{"compound": "SrPb2I6", "space_group": "#12", "method": "rVV10", "electron effective mass [electron masses]": 0.34}
{"compound": "CaMg3Ti4O12", "space_group": "Pm", "method": "MACE-MPA-0 (machine-learned potential)", "formation energy [eV per atom]": -3.1}
{"compound": "Sc5MnCu4", "space_group": "P4/mmm", "system": "(110) surface, 4.5 Å film", "method": "PBEsol+DMFT", "largest lasting moment of a d shell in the paramagnet [μB]": 3.037, "largest instantaneous moment of a d shell [μB]": 3.303}
{"compound": "La2Zr2GeO9", "space_group": "C2/m", "system": "N substituting for O (site 3 of 7), 1 in 18", "method": "r2SCAN+D3(BJ)-ATM", "remark": "doubtful", "calculated widest gap near the Fermi level [eV]": 2.023}
{"compound": "NpTe", "space_group": "Fm-3m", "system": "(110) surface, 10.8 Å film", "method": "GGA-PBEsol", "remark": "doubtful", "magnetic moment [μB per atom]": 2.3}
{"compound": "SrAu2SnSe4", "space_group": "#23", "system": "(010) face, d_slab = 11.8 Å", "method": "HSE12s", "calculated band gap [eV]": 1.5}
{"compound": "YCu4Ga6", "space_group": "P-6m2", "system": "Al substituting for Ga (12-fold site), 1 in 18", "method": "HSE12s", "density of states within about 0.4 eV of the Fermi level [states/eV per atom]": 0.281}
{"compound": "clinopyroxene MgGeO3", "space_group": "C2/c", "system": "B substituting for Ge, 1 in 8", "method": "GGA-PBEsol", "net spin moment of the cell [μB]": 1, "largest spin moment on one atom [μB]": 0.437}
{"compound": "Sc6PdSi2", "space_group": "#157", "system": "neutral Sc vacancy (11-fold site), pure-element reservoirs, 27-atom supercell", "method": "r²SCAN", "formation energy [eV]": 1.8}
{"compound": "Hf2MnRh", "space_group": "#123", "system": "substitutional Fe on the Mn site, 1 out of 8", "method": "r²SCAN", "substitution energy [eV]": 0.0}
{"compound": "NbW3Se8", "space_group": "#44", "method": "vdW-DF", "density of states within about 0.4 eV of the Fermi level [states/eV per atom]": 0.289}
{"compound": "CuAl2-type FeGe2", "system": "substitutional Re on the Ge site, 1 out of 16", "method": "HSE12s", "density of states within about 0.4 eV of the Fermi level [states/eV per atom]": 0.313, "spin polarisation near the Fermi level [%]": -3.61, "net spin moment of the cell [μB]": 19.76, "largest spin moment on one atom [μB]": 2.900}
{"compound": "CsBaIrH6", "space_group": "#216", "method": "GGA-PBEsol", "lattice constant a [Å]": 8.270}
{"compound": "ordered Ga0.25Al0.75P0.25As0.75", "space_group": "#38", "system": "substitutional Ge on the As site (next to 4 Al), 1 out of 18", "method": "MACE-MPA-0 (machine-learned potential)", "substitution energy [eV]": 1.5}
{"compound": "ordered MgTe0.25Se0.75", "space_group": "#221", "method": "r²SCAN", "volume [Å³ per atom]": 22}
{"compound": "cristobalite-type GeO2", "space_group": "#92", "system": "substitutional Nb on the Ge site, 1 out of 8", "method": "GGA-PBEsol", "substitution energy [eV]": -1.4}